DFT results

Pb4S2SeTe in I-4m2
functional: r2SCAN+SOC
volume: 29.4 Å³/atom

Re2Al in I4/mmm
functional: r2SCAN
resistivity at 300 K: 15.1 μΩ cm

Zr-Ta-Ag-Au compound Zr4Ta4Ag3Au in I4mm
functional: PET-OMAD-S (machine-learned potential)
formation energy: -0.15 eV/atom

CuSnSbTe in R3m
functional: PET-MAD-S 1.6 (machine-learned potential)
remark: without LO-TO splitting
highest zone-center phonon: 195 cm-1